Simulation summary

cubic Y2O3 [Ia-3], Fe on Y's site, charge +2, spin 3/2, on the Y site with 6 O at a mean 2.28 Å, about S6 symmetry, nucleus: Y with 6 O at 2.21 to 2.42 Å, 3.47 Å from the atom with the most spin, mean of 6 alike by DFT-HSE06 (remark: hardly checked against measurements for such a metal; the isotropic part lacks core polarization) -> smallest-magnitude principal component of A(⁸⁹Y) -1.91 MHz, yttrium-89 principal hyperfine coupling of intermediate magnitude -2.06 MHz, ⁸⁹Y HFC principal value (largest in magnitude) -3.01 MHz